Simulation summary

| Crystal | Space group | System | Method | Remark | Result |
|---|---|---|---|---|---|
| a-InGaZnO₄ (cooling rate 270 K/ps) | - | In atom (bonded to 6 O; to 5 O without the defect; 2.74 Å from the defect) at interstitial H (charge +1; as a hydroxyl; nearest metals In at 2.7 Å, Zn at 2.8 Å, In at 2.8 Å, In at 3.1 Å and In at 3.1 Å) | r2SCAN | not checked against measurements; a learned potential made the glass; includes a lasting rearrangement of the glass; without the cell's charged background, about 0.2 eV higher per unit of positive charge; with the core hole its sign may differ | ΔE_B(In 1s, initial state) with respect to the pristine-film In average -0.02 eV; ΔE_B(In 1s, initial state) with respect to the same site in the defect-free cell -0.05 eV |
| beta-gallium oxide | C2/m, No. 12 | antimony-on-gallium substitution, charge 0, on the Ga site with 6 O at 1.94 to 2.07 Å, atom: O with 3 Ga at 1.85 to 1.96 Å, 3.3 Å from the defect | HSE06 ΔSCF on r²SCAN geometries | such values missed their lab check | oxygen 1s core-electron binding energy minus its value at the same site in the defect-free lattice 0.17 eV; O 1s binding energy minus its site-averaged value in the defect-free lattice 0.30 eV |
| CH₂C(O)CHC(CH₂)O + O → CH₂C(O)CHC(CH)O + OH reaction with all species adsorbed on Rh(111) | - | - | RPBE//rev-vdW-DF2 | not checked against measurements | surface reaction energy ΔE, each adsorbate in its own cell 0.68 eV |
| monoclinic HfO2 | P21/c | interstitial Cu, charge +2, spin 1/2, about Ci symmetry, nucleus: Hf with 7 O at 2.04 to 2.20 Å, 2.96 Å from the atom with the most spin, mean of 2 alike | PBEsol on HSE06 geometries | hardly checked against measurements for such a metal; the isotropic part lacks core polarization | isotropic hyperfine coupling constant of ¹⁷⁷Hf -4.26 MHz; ¹⁷⁷Hf dipolar HFC A_dip (A∥ = A_iso + 2A_dip) 0.22 MHz |
| HfI₄ adsorbed on Mo(110)-(2×1)-O with 0.5 ML O in threefold hollows | - | molecular adsorption, coverage 0.89 nm⁻² | vdW-DF2 | not checked against measurements | binding energy to the surface (negative if bound) -2.17 eV |
| ZrCl₄ adsorbate on 4H-SiC(0001) with a complete Si–OH termination layer | - | molecular adsorption, coverage 1.02 nm⁻² | r²SCAN+rVV10 | an idealized termination | shortest nonbonded Zr···O distance between adsorbate Zr and surface O 3.62 Å; largest Zr-Cl bond length change, adsorbed minus free molecule 0.007 Å |
| SiFI₂* dissociation to SiI₂* + F* on the NiSi(111) surface exposing both Ni and Si | - | - | RPBE//rev-vdW-DF2 | no saddle was found on the path | energy barrier of the proposed pathway from the adsorbed reactant 0.41 eV |
| the reaction CH3NCH2* + O* → CH3NCH* + OH* on Ru(0001) | - | - | rev-vdW-DF2 | not checked against measurements | surface reaction energy ΔE, each adsorbate in its own cell 0.22 eV |
| one Bi atom on suspended single-layer h-BN with a 21.8° tilt GB made of 5-7 rings, N-N bonded | - | - | RPBE on r²SCAN+rVV10 geometries | not checked against measurements; assumes that the spin changes freely | penetration barrier from above, relative to the landing site 4.57 eV; activation energy for passing through the sheet from below, starting from the landing site 4.92 eV |
| a-InZnO (In:Zn = 5:1) | - | In atom (bonded to 5 O; 3.87 Å from the defect) at interstitial H (charge +1; as a hydroxyl; nearest metals Zn at 2.6 Å, In at 2.7 Å, Zn at 2.8 Å, In at 2.9 Å and In at 3.2 Å) | HSE06 on r²SCAN geometries | such values missed their lab check, which had only other elements; a learned potential made the glass | indium-115 quadrupolar coupling C_Q -154 MHz |
| germanium | Fd3̄m, No. 227 | extrinsic Frank partial, Burgers vector 1/3⟨111⟩, line along ⟨110⟩, fault plane (111), core structure: 5/7 ring, with every atom fourfold, dipole array with cores 20 Å apart | r2SCAN | not checked against measurements | pre-logarithmic factor of the dislocation elastic energy 0.376 eV/Å; volume change per unit length of dislocation 1.8 Å³/Å |
| ordered Hf₀.₅Zr₀.₅O₂ | Pc, No. 7 | platinum-on-hafnium substitution, atomically ordered alloy, global-minimum geometry for each charge state q | r2SCAN | not checked against measurements | relaxation volume in charge state 0 2.0 Å^3; rate of change of formation energy with (001) in-plane biaxial tensile strain at charge 0 -28 meV/%; strain derivative of the defect formation energy under uniaxial tension along [100], charge state 0 -38 meV/% |
| gaseous CH3CCN(CH3)CH3 | - | 10 Pa partial pressure, N₂ buffer gas at 100 Pa | unimolecular rate theory on r²SCAN-D4//PBE0-D3(BJ) | the same calculation in ωB97M-V missed its lab check on main-group rates; faster routes may be missing | log k upper limit (base 10, k in s⁻¹) for total one-step unimolecular decomposition at 100 °C -12.2; log k upper limit (base 10, k in s⁻¹) for total one-step unimolecular decomposition at 200 °C -5.6; log k upper limit (base 10, k in s⁻¹) for total one-step unimolecular decomposition at 300 °C -1.4; log k upper limit (base 10, k in s⁻¹) for total one-step unimolecular decomposition at 400 °C 1.4; lower bound on the temperature at which the total one-step unimolecular decomposition rate reaches 0.01 s⁻¹ 280 °C |
| gas-phase dissociative ionization e⁻ + InMe(NH2)2 → InMe(NH2)⁺ + NH2 + 2 e⁻ | - | - | ωB97M-V//ωB97X-D3(BJ) | not checked against measurements | thermochemical threshold at 0 K 9.38 eV |
| α-cristobalite SiO₂(101) with 4.9 Q3 silanols (single Si-OH) per nm² | - | reaction O-Ru(EtCp)* + O3 → O-Ru(EtCpO3)* (oxidant's insertion; following O-H* + Ru(EtCp)(dmpd) → O-Ru(EtCp)* + Hdmpd; the grafted Ru is bonded to one O and one OH of the surface; dmpd = 2,4-dimethylpentadienyl), 1.63 nm² surface cell | HSE06-D3(BJ)//r²SCAN+rVV10 | not checked against measurements; a spin crossing wasn't calculated; its electronic state is in doubt; one determinant describes ozone poorly; the surface has already gained unpaired spins | E_a (relative to the adsorbed state) 0.88 eV; energetic span of the reaction path (largest rise from any state to a later one) 0.88 eV |
| the gas-phase dissociative ionization e⁻ + BeCl2 → BeCl⁺ + Cl + 2 e⁻ | - | - | CCSD(T)//ωB97X-D3(BJ) | not checked against measurements | thermochemical threshold at 0 K 14.25 eV |